Computed values

Task: estimate the Boltzmann equation in the hybrid HSE06 result for potassium cuprate(III) (KCuO$_2$) [Cmcm] (temperature: 300).
Answer: average κ$_L$ at 300 K (HSE06, BTE) 6.50 W m⁻¹ K⁻¹, lattice thermal conductivity along the least conductive direction at 300 K (BTE, HSE06) 1.81 W m⁻¹ K⁻¹, κ$_L$,max/κ$_L$,min at 300 K (HSE06, BTE) 8.19, mode-averaged relative phonon linewidth ⟨Γ/ω⟩ (HSE06 + BTE, 300 K) 2.70 % and HSE06 BTE fraction of phonon thermal conductivity arising from intermode tunneling at 300 K 5.00 %

Task: estimate the Boltzmann equation in the hybrid HSE06 result for SnGe5Si4 [I-4] (temperature: 300).
Answer: average κ$_L$ at 300 K (HSE06, BTE) 39.69 W m⁻¹ K⁻¹, lattice thermal conductivity along the least conductive direction at 300 K (BTE, HSE06) 39.06 W m⁻¹ K⁻¹, κ$_L$,max/κ$_L$,min at 300 K (HSE06, BTE) 1.02, mode-averaged relative phonon linewidth ⟨Γ/ω⟩ (HSE06 + BTE, 300 K) 0.24 % and HSE06 BTE fraction of phonon thermal conductivity arising from intermode tunneling at 300 K 0.26 %